| Crystal | Symmetry | Case | Theory | Remark | Result |
|---|---|---|---|---|---|
| Pt<sub>3</sub>Ge<sub>2</sub> | Cmcm | - | LAK | not checked against measurements; the lattice has imaginary phonons at 295 K in one or more functionals | specific Sharvin conductance, (001) plane 0.517 ×10¹⁵ S/m²; specific Sharvin conductance, (100) plane 0.735 ×10¹⁵ S/m²; specific Sharvin conductance, (010) plane 0.506 ×10¹⁵ S/m²; specific Sharvin conductance, (110) plane 0.716 ×10¹⁵ S/m²; specific Sharvin conductance, (101) plane 0.689 ×10¹⁵ S/m²; specific Sharvin conductance, (011) plane 0.515 ×10¹⁵ S/m² |
| α-PdCl<sub>2</sub>(110) | - | ligand transfer Cl* + Zn(C2H5)2 → C2H5* + ZnCl(C2H5), which hands C2H5 to a top Pd atom (originally bonded to 4 Cl), 1.55 nm² surface cell | HSE06-D3(BJ)//r²SCAN+rVV10 | not checked against measurements | adsorption energy of the reactant in the initial state, negative when bound -0.75 eV; net reaction energy including product desorption, relative to the separated reactants -0.21 eV; energy change from the separated reactants to the products as adsorbed, desorption not included -1.00 eV; energy of the desorbed gaseous product relative to its adsorbed state 0.79 eV |